Computed values

gaseous CdCl2, name: cadmium dichloride / B2GP-PLYP-D3(BJ)//ωB97X-D3(BJ) (remark: not checked against measurements) / adiabatic ionization energy 11.30 eV / vertical electron affinity 0.61 eV / adiabatic electron affinity 1.53 eV / anion vertical detachment energy 2.62 eV
clean (110) facet of Mo, Mo(CO)6 adsorbed on a full inhibitor layer of ethanol (bound by EtOH → C2H5O* + ½ H2; 5.9 per nm²), simulation cell cross-section 1.54 nm² / r2SCAN+rVV10 / shortest distance from the molecule's C to an inhibitor's H 2.65 Å / height of the precursor's Mo above the undisturbed layer's top heavy atom 3.6 Å / net Bader charge of the adsorbed molecule -0.14 e
gas-phase dissociative ionization e⁻ + RhMe(CO)4 → RhMe(CO)3 + CO⁺ + 2 e⁻ / PBE0-D3(BJ)//ωB97X-D3(BJ) (remark: not checked against measurements) / thermochemical threshold energy at 0 K 14.62 eV
elementary step CH3CH* + * → CH3* + CH* on Al-terminated RuAl(100) / rev-vdW-DF2 (remark: this method missed its lab check) / activation barrier from the adsorbed reactant 1.51 eV
(101) surface of α-cristobalite SiO2 with a single-silanol density of 4.9 nm⁻², C atom (in C2H8HfInO3; bonded to 3 H and In; one of 2 alike) of the adsorbed product of the step Hf-O-H* + InMe3 → Hf-O-InMe2* + CH4 (earlier: HfCl4 binds at O-H and loses Cl as HCl, then H2O replaces the grafted group's Cl with OH, releasing HCl (three times)), adsorbate coverage of 0.61 per nm² / PBEsol ΔSCF on r2SCAN+rVV10 geometries (remark: its lab check passed, but had no case like this; the product may have lower forms) / core-level C 1s binding energy (from the vacuum level of the adsorbate-free surface, calibrated to one measured line) 289.50 eV
+2 charged peroxide defect (self-trapped holes) in amorphous indium gallium zinc oxide (In:Ga:Zn = 3:2:1), on atoms within a few Å of an O site at the top of the valence band, originally bonded to Zn at 1.90 Å, Ga at 1.90 Å, Zn at 1.97 Å, In at 2.18 Å, Fermi level at the conduction band minimum, against the perfect film / DD-PBE0 (remark: a learned potential made the glass; not checked against measurements, and a related check on crystals missed; one site in one model) / formation energy (charge +2) 3.78 eV
heavily doped InP (F-43m) with 3.12% substitution of In by Mg ([Mg] = 6.1×10²⁰ cm⁻³), ordered doping with neutral centers, lattice parameters constrained to undoped r2SCAN+rVV10 values, excluding spin-orbit coupling / TASK on r2SCAN geometries (remark: the same calculation in HSE06 missed its lab check) / calculated change in the band gap (undoped host with as many holes in jellium) 0.015 eV / rise of the absorption edge (undoped host with as many holes in jellium) 0.343 eV / optical effective mass (undoped host with as many holes in jellium) 0.500 m_e / unscreened plasma energy (undoped host with as many holes in jellium) 1.30 eV
c-BAs, Ti_{B}, charge-neutral, 1 unpaired spin, Ti relaxed off-center to an interstitial-like position next to a vacancy / DFT (r2SCAN) (remark: rough, as its electronic state depends on the k-points) / on-site force constant of Ti (softest direction) 16.9 eV/Å² / on-site force constant of Ti (intermediate direction) 19.5 eV/Å² / on-site force constant of Ti (stiffest direction) 23.4 eV/Å²
polar orthorhombic (Pca21) Hf0.5Zr0.5O2 with Se on 3.12% of the anion sites, cell and ions relaxed to zero stress, single Hf16Zr16O62Se2 SQS cell / r2SCAN+rVV10 / effective coordination number of Se 3.9 / mean bond length of Se 2.608 Å
reaction Al(N(CH3)2)(dmap)* → Al(dmap)* + N(CH3)2* on Al-terminated θ-CuAl2(001), dmap: 1-dimethylamino-2-propoxide / harmonic transition-state theory on rev-vdW-DF2 (remark: this method missed its lab check on barriers; the saddle has no imaginary mode on a rigid slab) / log10 of the forward rate constant in s⁻¹ (200 °C) 6.2 / log10 of the forward rate constant in s⁻¹ (300 °C) 7.6 / log10 of the forward rate constant in s⁻¹ (400 °C) 8.5 / log10 of the backward rate constant in s⁻¹ (300 °C, per site at unit coverages) 8.3
clean Si(001)-2×1, strained by −1.5% in its plane, neutral C atom on Si's site, 2.29 nm² cell / r2SCAN+rVV10 / change in the cell's outward dipole (with C in the sixth atomic layer, from the slab with C in the ninth atomic layer) 0.00 e Å
Al2O3 (amorphous) on (001) SnO, O atom (bonded to 3 Al at 1.75 to 1.86 Å; 0.8 Å into the amorphous Al2O3 from the interface) in a stack / r2SCAN ΔSCF on HSE06+D3(BJ) geometries (remark: atoms' shifts narrowly missed their lab check; one small model of the interface; includes this model's interface dipole) / core-level O 1s binding-energy shift (relative to the mean line inside the SnO) 1.37 eV
Al(CH3)3F adsorbed on the Al/Rh termination of RhAl(110) / RPBE//rev-vdW-DF2 (remark: the same calculation in rev-vdW-DF2 missed its lab check; some starts fell apart, so it may be short-lived) / formation energy (against Al(s), CH4(g), HF(g) and H2(g)) 0.99 eV
dissociative (e,2e) ionization of gas-phase Ru(CO)4(PF3) to PF3⁺ and neutral Ru(CO)4 / PBE0-D3(BJ)//ωB97X-D3(BJ) (remark: not checked against measurements) / thermochemical threshold energy at 0 K 12.69 eV
a single Ir adatom at an A step (with a square microfacet), with Ti in every second site of its edge, of Ir(111) / RPBE (remark: the added element's arrangement is assumed) / energy at the step's foot relative to the terrace -1.466 eV
gaseous Ba(OH)2, name: dihydroxobarium / ωB97M-V//ωB97X-D3(BJ) / change in the cation's energy on relaxing from the neutral's geometry -1.16 eV / change in the anion's energy on relaxing from the neutral's geometry -0.05 eV
protonolysis reaction SiH2I2(g) + N2H4(g) → SiH2INHNH2(g) + HI(g) / transition-state theory with Eckart tunneling on PW6B95-D3(BJ)//ωB97X-D3(BJ) (remark: the same calculation in ωB97M-V missed its lab check on rates) / log10 of the rate constant in cm³ molecule⁻¹ s⁻¹ (100 °C, high-pressure limit) -16.8 / log10 of the rate constant in cm³ molecule⁻¹ s⁻¹ (200 °C, high-pressure limit) -16.3 / log10 of the rate constant in cm³ molecule⁻¹ s⁻¹ (300 °C, high-pressure limit) -16.0 / log10 of the rate constant in cm³ molecule⁻¹ s⁻¹ (400 °C, high-pressure limit) -15.7
Se on S's site in free-standing monolayer 1T-PtS2 / hybrid DFT (HSE06) (remark: such sites, shapes and spins missed their lab check) / net spin moment (charge -1) 1 μB / distance from the Se atom to its nearest neighbour, Pt (charge -1) 2.47 Å / Bader charge of the Se atom (charge -1) -0.11 e
gaseous TiCl3(NC4H8)⁻, doublet, anion of: trichloro(pyrrolidino)titanium / ωB97X-D3(BJ) / Hirshfeld charge on the Ti atom 0.30 e / Hirshfeld charge on each Cl atom -0.34 e / Hirshfeld charge on the pyrrolidino ligand -0.27 e / Hirshfeld spin population on the Ti atom 0.91 / Hirshfeld spin population on each Cl atom 0.02 / Hirshfeld spin population on the pyrrolidino ligand 0.01
low-density a-InGaZnO4 model with ρ = 4.75 g·cm⁻³, O atom (bonded to 3 In and 1 Ga; 3.02 Å from the defect) at interstitial H (charge +1; as a hydroxyl; nearest metals Zn at 2.5 Å, Ga at 2.6 Å, Zn at 2.6 Å, In at 2.6 Å and In at 2.8 Å) / HSE06 on r2SCAN geometries (remark: such values missed their lab check; a learned potential made the glass) / quadrupole coupling C_Q of ¹⁷O -3.26 MHz
polar Pca2₁ phase of ZrO2 with 3.12 cat.% La and 3.12 cat.% Ta, cell and ions relaxed to zero stress, single Zr30LaTaO64 SQS cell / DFT (PBEsol) (remark: not checked against measurements) / mean optical permittivity 5.53
neutral Ne atom interacting with a neutral Co atom in vacuum, lowest state found, impact parameter b = 0, vs. E_cm / scalar-relativistic CCSD(T) (remark: not checked against measurements; less sure, as one determinant describes the pair poorly) / distance of closest approach (at 1 eV) 1.971 Å / distance of closest approach (at 3 eV) 1.603 Å
formation of [In(C2H6O2)(H2O)5]³⁺ from [In(H2O)6]³⁺ and C2H6O2 in water with loss of H2O, ligand, in any protonation state: ethylene glycol / PBE0-D3(BJ)/SMD//B3LYP-D4 with 12 explicit outer waters (remark: the same calculation in ωB97M-V/SMD missed its lab check; the method's mean absolute error on like measurements is 2.2 log units; a species may have a lower form) / log10 of the binding constant at 25 °C -0.9
B–O bond cleavage in B(OH)2-OSi(OH)3 (a borosilicate glass cluster model) by H2PO4⁻ in aqueous solution, extra explicit waters: 3, etchant: 1 M, mechanism: associative / ωB97M-V/C-PCM//B3LYP-D4 (remark: this method missed its lab check; the change with temperature is unreliable) / log10 of the Eyring rate per bond in s⁻¹ (80 °C, 1 mol/L of etchant) 6.3 / log10 of the Eyring rate per bond in s⁻¹ (160 °C, 1 mol/L of etchant) 5.6